compound  symmetry  theory  result
trigonal SrCaNiF₆ (strontium calcium nickel fluoride)  P-31c  r2SCAN+U  formation energy from the elements -3.54 eV atom⁻¹
CsK5At6  C2/m  r2SCAN+rVV10  Vzz(Cs) 0.43 ×10²¹ V/m²; ηQ(Cs) 0.00; Cs quadrupolar coupling constant CQ (absolute value) 0.035 MHz; highest Cs NQR frequency 0.008 MHz